Cl diffusion along the Σ5 (001) twist grain boundary in bcc Mo
functional: RPBE
remark: the same calculation in r2SCAN missed its lab check
E$_m$(Cl_Mo–V_Mo) along [310]: 1.44 eV
E$_m$(Cl_Mo–V_Mo) along [-130]: 1.44 eV
E$_m$ of the Cl interstitial/interstitialcy along [310]: 1.30 eV
E$_m$ of the Cl interstitial/interstitialcy along [-130]: 1.30 eV